Computed values

Task: estimate the HSE06 on r2SCAN geometries result for a Ga atom (bonded to 5 O at 1.86 to 2.01 Å) in amorphous form of InGaZnO₄ (pristine structure from quench run 6) (remark: such values missed their lab check; a learned potential made the glass).
Answer: ⁷¹Ga quadrupolar coupling constant C_Q 13.4 MHz

Task: estimate the HSE06 on r2SCAN geometries result for a Ga atom (bonded to 5 O; 3.82 Å from the defect) at an O vacancy holding one H (charge +1; as H on metal; the missing O was bonded to 2 In and 1 Ga; nearest metals Ga at 1.6 Å, In at 2.1 Å, In at 2.9 Å, In at 3.1 Å and Ga at 3.2 Å) in amorphous In-Ga-Zn oxide (In:Ga:Zn = 4:2:3) (remark: such values missed their lab check; a learned potential made the glass).
Answer: ⁷¹Ga quadrupolar coupling constant C_Q -19.9 MHz

Task: estimate the r2SCAN result for a Ga atom (with a share of the trapped electrons; neighbours O at 1.88, 1.94 and 1.95 Å; nearest metal Ga at 2.41 Å; 3.75 Å from the defect) at interstitial H (charge -1; as a hydroxyl; nearest metals Ga at 2.2 Å, Ga at 2.7 Å, Ga at 3.0 Å, Ga at 3.2 Å and Ga at 3.3 Å) in amorphous Ga2O3 (remark: such values missed their lab check; a learned potential made the glass; metals trap two of the electrons, and in HSE06 such forms are almost never as stable as charge +1; includes a lasting rearrangement of the glass).
Answer: ⁷¹Ga quadrupolar coupling constant C_Q 26.6 MHz and η (EFG) 0.77

Q: What does r2SCAN give for a Ga atom (bonded to 4 O; 2.36 Å from the defect) at interstitial H (charge +1; as a hydroxyl; nearest metals Zn at 2.3 Å, Ga at 2.4 Å, Zn at 2.6 Å, Zn at 2.8 Å and Ga at 3.1 Å) in amorphous GaZnO_x (Ga/Zn = 2/1) (remark: such values missed their lab check; a learned potential made the glass)?
A: The ⁷¹Ga quadrupolar coupling constant C_Q is 16.9 MHz and the η (EFG) is 0.71.

Q: What does HSE06 on r2SCAN geometries give for a Ga atom (bonded to 4 O; 3.86 Å from the defect) at interstitial H (charge -1; as H on metal; nearest metals Zn at 1.8 Å, In at 1.9 Å, Zn at 2.8 Å, Ga at 3.0 Å and Zn at 3.2 Å) in amorphous In-Ga-Zn oxide (In:Ga:Zn = 1:2:1) (remark: such values missed their lab check; a learned potential made the glass; usually not the lowest form at this charge; includes a lasting rearrangement of the glass; the sign means little, as η is near 1)?
A: The ⁷¹Ga quadrupolar coupling constant C_Q is 11.5 MHz.

Q: What does LAK on r2SCAN geometries give for a Ga atom (bonded to 5 O at 1.83 to 2.18 Å) in amorphous In-Ga-Zn-O (In:Ga:Zn = 1:3:2) (pristine structure from quench run 3) (remark: such values missed their lab check; a learned potential made the glass)?
A: The ⁷¹Ga quadrupolar coupling constant C_Q is 24.6 MHz.

Task: estimate the HSE06 on r2SCAN geometries result for a Ga atom (neighbours O at 1.89, 1.91 and 2.02 Å; H at 1.79 Å; nearest metal In at 2.79 Å; 1.54 Å from the defect) at an O vacancy holding one H (charge -1; as H on metal; the missing O was bonded to 2 In and 1 Ga; nearest metals Ga at 1.5 Å, In at 2.0 Å, In at 2.4 Å, Ga at 3.0 Å and Ga at 3.4 Å) in amorphous InGaO_x (In/Ga = 1/2) (remark: such values missed their lab check; a learned potential made the glass; metals trap two of the electrons, and in HSE06 such forms are almost never as stable as charge +1).
Answer: ⁷¹Ga quadrupolar coupling constant C_Q 14.3 MHz and η (EFG) 0.53

Task: estimate the r2SCAN result for a Ga atom (bonded to 4 O; 3.67 Å from the defect) at an O vacancy (charge +2; the missing O was bonded to 2 In and 1 Ga; nearest metals In at 2.1 Å, Ga at 2.5 Å, In at 2.6 Å, In at 3.2 Å and In at 3.3 Å) in amorphous In-Ga oxide (In:Ga = 1:1) (remark: such values missed their lab check; a learned potential made the glass; includes a lasting rearrangement of the glass).
Answer: ⁷¹Ga quadrupolar coupling constant C_Q 8.1 MHz and η (EFG) 0.42

Q: What does HSE06 on r2SCAN geometries give for a Ga atom (bonded to 4 O; 2.84 Å from the defect) at interstitial H (charge -1; as a hydroxyl; nearest metals Ga at 2.4 Å, Zn at 2.5 Å, Zn at 2.6 Å, Ga at 2.8 Å and Ga at 3.0 Å) in amorphous In-Ga-Zn-O (In:Ga:Zn = 1:1:4) (remark: such values missed their lab check; a learned potential made the glass; it may ionize in a larger cell; metals trap two of the electrons, and in HSE06 such forms are almost never as stable as charge +1)?
A: The ⁷¹Ga quadrupolar coupling constant C_Q is -12.0 MHz.

Task: estimate the LAK on r2SCAN geometries result for a Ga atom (bonded to 4 O; 2.54 Å from the defect) at interstitial H (charge -1; as a hydroxyl; nearest metals Zn at 2.4 Å, Ga at 2.5 Å, In at 2.7 Å, In at 2.7 Å and In at 2.7 Å) in amorphous In-Ga-Zn oxide (In:Ga:Zn = 2:1:3) (remark: such values missed their lab check; a learned potential made the glass; metals trap two of the electrons, and in HSE06 such forms are almost never as stable as charge +1; includes a lasting rearrangement of the glass).
Answer: ⁷¹Ga quadrupolar coupling constant C_Q 14.9 MHz

Task: estimate the HSE06 on r2SCAN geometries result for a Ga atom (bonded to 4 O; 3.11 Å from the defect) at interstitial H (charge -1; as H on metal; nearest metals In at 1.8 Å, In at 2.0 Å, Ga at 2.8 Å, In at 3.0 Å and Ga at 3.1 Å) in amorphous InGaO_x (In/Ga = 3/1) (remark: such values missed their lab check; a learned potential made the glass; usually not the lowest form at this charge).
Answer: ⁷¹Ga quadrupolar coupling constant C_Q 18.0 MHz

Task: estimate the LAK on r2SCAN geometries result for a Ga atom (bonded to 5 O; 2.85 Å from the defect) at interstitial H (charge +1; as a hydroxyl; nearest metals In at 2.6 Å, In at 2.7 Å, In at 2.8 Å, Ga at 2.8 Å and In at 3.0 Å) in amorphous In-Ga-Zn-O (In:Ga:Zn = 3:1:1) (remark: such values missed their lab check; a learned potential made the glass).
Answer: ⁷¹Ga quadrupolar coupling constant C_Q 15.3 MHz

Q: What does r2SCAN give for a Ga atom (neighbours O at 1.81, 1.82, 1.85 and 1.91 Å; nearest metal Ga at 3.17 Å; 2.41 Å from the defect) at interstitial H (charge +1; as a hydroxyl; nearest metals Ga at 2.3 Å, Ga at 2.4 Å, Ga at 2.5 Å, In at 3.1 Å and In at 3.2 Å) in amorphous InGaO_x (In/Ga = 1/5) (remark: such values missed their lab check; a learned potential made the glass)?
A: The ⁷¹Ga quadrupolar coupling constant C_Q is 14.8 MHz and the η (EFG) is 0.24.

Task: estimate the r2SCAN with semicore states result for a Ga atom (bonded to 4 O at 1.81 to 1.88 Å) in amorphous In-Ga-Zn-O (In:Ga:Zn = 2:2:1) (pristine structure from quench run 3) (remark: such values missed their lab check; a learned potential made the glass).
Answer: ⁷¹Ga quadrupolar coupling constant C_Q -23.5 MHz